Simulation summary

bare W(110) slab, surface W atom (bonded to 10 W, and to F and B of the adsorbate; 0.1 Å above the adsorbate-free surface's top heavy atom; one of 3 alike) beside intact adsorbed BF3, coverage 0.88 per nm²
functional: RPBE ΔSCF on r2SCAN+rVV10 geometries
remark: its lab check passed, but had no case like this
binding energy of the W 4f7/2 photoemission line (zero at the Fermi level, calibrated using one measured line): 31.39 eV
W 4f7/2 binding energy shift relative to the substrate peak: 0.00 eV